Calculated properties

r²SCAN+rVV10 gives MoTe2 (molybdenum ditelluride) (P6_3/mmc) a largest principal value of the r2SCAN BTE lattice thermal conductivity tensor at room temperature of 26.17 W/m·K.
r²SCAN+D4 predicts that HfTeO4 (Pca2_1) has a bulk modulus of 85 GPa.
perturbation theory (r²SCAN) gives BiGeTe3 (R-3) (temperature: 900, bands: hse06, carriers: holes, doping: 19) a high-frequency dielectric constant used as input to AMSET of 14.9.
r²SCAN+D4 gives tetragonal scheelite bismuth vanadate (I4_1/a) a pressure derivative of the average refractive index (dn/dP) of 6.13 10⁻³ per GPa, a maximum stress-optic constant C of 23.2 per TPa, a largest longitudinal-mode acousto-optic figure of merit of 7.74 10⁻¹⁵ s³/kg and a maximum Brillouin figure of merit n⁷p²/(ρv) of 546.4 10⁻⁹ m² s/kg.